B1 Cu4 P1 [P4/mmm, #123] was studied in DFT (PBEsol), where its resistivity at 300 K equals 8 μΩ cm.
Ba1 P1 Pt1 [P-6m2, #187] was studied in DFT (r2SCAN), where its resistivity at 300 K equals 46 μΩ cm.
Within DFT (r2SCAN), B2 Ni2 Ta1 [I4/mmm, #139] is found to have a resistivity at 300 K of 13 μΩ cm.
Within DFT (r2SCAN), Ir2 Mo2 Rh1 Ru3 [Amm2, #38] is found to have a resistivity at 300 K of 10 μΩ cm.
Within DFT (PBEsol), Al2 C1 N1 Sc4 [P-3m1, #164] (using the Sc4Ga2CN cell parameters) is found to have a resistivity at 300 K of 70 μΩ cm.
CoCuAl2 [Fm-3m] was studied in DFT (r2SCAN), where its resistivity at 300 K equals 10 μΩ cm.
Nb1 Ru2 Zr1 [Fm-3m, #225] was studied in DFT (r2SCAN) (remark: doubtful: two programs disagree under PBEsol), where its resistivity at 300 K equals 40 μΩ cm.
Ga4 Ti2 Y1 [I4/mmm, #139] was studied in DFT (PBEsol), where its resistivity at 300 K equals 41 μΩ cm.
Within DFT (r2SCAN), YNi3Zn2 [Cmmm] is found to have a resistivity at 300 K of 19 μΩ cm.
Ca1 N1 Ni1 P1 [P4/nmm, #129] was studied in DFT (PBEsol), where its resistivity at 300 K equals 28 μΩ cm.
Ir7 W1 [Fm-3m, #225] was studied in DFT (PBEsol), where its resistivity at 300 K equals 7 μΩ cm.
Within DFT (r2SCAN), Zr2CN [P63/mmc] (on the lattice of Nb2CN) is found to have a resistivity at 300 K of 28 μΩ cm.
Zr2TiN [Immm] was studied in DFT (r2SCAN), where its resistivity at 300 K equals 35 μΩ cm.
Pd1 Si2 Zr6 [P-62m, #189] was studied in DFT (PBEsol), where its resistivity at 300 K equals 68 μΩ cm.
Within DFT (r2SCAN), HfRhCuSi2 [I-4m2] is found to have a resistivity at 300 K of 29 μΩ cm.
Within DFT (r2SCAN), ordered Zr0.5Ti0.5Si [Pmn21, #31] is found to have a resistivity at 300 K of 22 μΩ cm.